Computed values

InGa5BN7 [R3m] was studied in DFT-PBEsol (remark: without LO-TO splitting), where its highest optical phonon frequency at Γ equals 1112 cm-1.

Within rSCAN, cubic Rb$_{2}$AuI [Fm$\bar{3}$m] is found to have a volume of 39.4 Å3/atom.

orthorhombic BaAuInGa$_{2}$ [Imm2] (on the lattice of BaZnInGa2) was studied in DFT-HSE06, where its DOS near E$_{F}$ (about ±0.2 eV) equals 0.345 states/eV per atom.

Within DFT-r2SCAN, SrCuO2 [Cmcm] (-3% biaxial strain in the (010) plane) is found to have a lowest Γ-point phonon frequency excluding acoustic modes (imaginary reported as negative) of 79.46 cm-1.